First-principles data

According to ωB97X-D3(BJ), gaseous ZrI2⁻ (doublet, anion of: zirconium diiodide) (remark: a ground state's spin is unsure) has a Hirshfeld charge q(Zr) of -0.26 e, a Hirshfeld partial charge on each iodine atom of -0.37 e, an unpaired spin population on zirconium from Hirshfeld analysis of 0.99 and a spin population (Hirshfeld) of each iodine atom of 0.01. According to ωB97X-D3(BJ), gaseous ZrCl2(NH2)⁺ (singlet, cation of: amidodichlorozirconium) has a Hirshfeld charge q(Zr) of 1.08 e, a Hirshfeld partial charge on each chlorine atom of -0.06 e and a Hirshfeld charge on the NH2 ligand of 0.03 e. At the ωB97X-D3(BJ) level, gaseous ZrCl3(NCO)⁺ (doublet, cation of: trichloro(isocyanato)zirconium) shows a Hirshfeld charge q(Zr) of 0.81 e, a least positive Hirshfeld charge at a single Cl center of -0.06 e, a maximum Hirshfeld partial charge among the Cl atoms of -0.05 e, a Hirshfeld charge on the isocyanato ligand of 0.37 e, an unpaired spin population on zirconium from Hirshfeld analysis of 0.01 and a lowest integrated spin density on a single Cl atom (Hirshfeld partitioning) of 0.01. At the ωB97X-D3(BJ) level, gaseous Zr(O)H2⁺ (doublet, rearranged, cation of: dihydridooxozirconium) shows a Hirshfeld charge q(Zr) of 1.16 e, a Hirshfeld charge q(O) of -0.30 e, a least positive Hirshfeld charge at a single H center of -0.12 e, a maximum Hirshfeld partial charge among the H atoms of 0.25 e, an unpaired spin population on zirconium from Hirshfeld analysis of 0.99 and an unpaired spin population on oxygen from Hirshfeld analysis of 0.01. At the ωB97X-D3(BJ) level, gaseous ZrF4(PMe3)⁻ (doublet, anion of: tetrafluoro(trimethylphosphine)zirconium) (remark: the ion is at best metastable) shows a Hirshfeld charge q(Zr) of 0.39 e, a least positive Hirshfeld charge at a single F center of -0.37 e, a maximum Hirshfeld partial charge among the F atoms of -0.36 e, a Hirshfeld charge on the trimethylphosphine ligand of 0.07 e, an unpaired spin population on zirconium from Hirshfeld analysis of 0.77 and a lowest integrated spin density on a single F atom (Hirshfeld partitioning) of 0.01. According to ωB97X-D3(BJ), gaseous ZrF(OH)2⁻ (singlet, anion of: fluorodihydroxozirconium) has a Hirshfeld charge q(Zr) of 0.02 e, a Hirshfeld charge q(F) of -0.35 e, a minimum Hirshfeld charge of any OH ligand of -0.36 e and a most positive Hirshfeld partial charge on a single hydroxide ligand of -0.31 e. According to ωB97X-D3(BJ), gaseous ZrCpF3 (name: (cyclopentadienyl)trifluorozirconium) has a Hirshfeld charge q(Zr) of 0.80 e, a sum of Hirshfeld atomic charges over the C5H5 ligand of 0.06 e and a Hirshfeld partial charge on each fluorine atom of -0.28 e. At the ωB97X-D3(BJ) level, gaseous ZrCp⁻ (triplet, anion of: (cyclopentadienyl)zirconium) shows a Hirshfeld charge q(Zr) of -0.47 e, a sum of Hirshfeld atomic charges over the C5H5 ligand of -0.53 e, an unpaired spin population on zirconium from Hirshfeld analysis of 1.53 and an integrated spin density on the cyclopentadienyl moiety (Hirshfeld partitioning) of 0.47. According to ωB97X-D3(BJ), gaseous ZrF(NMe2)2 (name: bis(dimethylamido)fluorozirconium) has a Hirshfeld charge q(Zr) of 0.57 e, a Hirshfeld charge q(F) of -0.32 e, a Hirshfeld partial charge on each N(CH3)2 ligand of -0.13 e, an unpaired spin population on zirconium from Hirshfeld analysis of 0.95, an unpaired spin population on fluorine from Hirshfeld analysis of 0.01 and a spin population per NMe2 group (Hirshfeld) of 0.02. At the ωB97X-D3(BJ) level, gaseous Zr(OMe)4⁺ (doublet, cation of: tetramethoxozirconium) shows a Hirshfeld charge q(Zr) of 0.96 e, a Hirshfeld charge of the least positive methoxo (OCH₃) ligand of -0.10 e, a highest charge on one methoxido ligand from Hirshfeld population analysis of 0.36 e, an unpaired spin population on zirconium from Hirshfeld analysis of 0.01, a lowest Hirshfeld spin density on a single methoxy group of 0.02 and a highest sum of Hirshfeld atomic spin populations over one methoxido ligand of 0.96. At the ωB97X-D3(BJ) level, gaseous ZrCpMe3 (name: (cyclopentadienyl)trimethylzirconium) shows a Hirshfeld charge q(Zr) of 0.63 e, a sum of Hirshfeld atomic charges over the C5H5 ligand of 0.01 e and a sum of Hirshfeld atomic charges within each CH3 ligand of -0.21 e. At the ωB97X-D3(BJ) level, gaseous Zr(NMe2)4⁺ (doublet, cation of: tetrakis(dimethylamido)zirconium (TDMAZ)) shows a Hirshfeld charge q(Zr) of 0.69 e, a minimum Hirshfeld fragment charge q(NMe₂) of one dimethylamido ligand of -0.03 e, a highest Hirshfeld charge on an NMe2 ligand of 0.38 e, an unpaired spin population on zirconium from Hirshfeld analysis of 0.00, a Hirshfeld spin population per dimethylamido ligand (lowest value) of 0.02 and a highest Hirshfeld fragment spin population among the dimethylamido ligands of 0.93.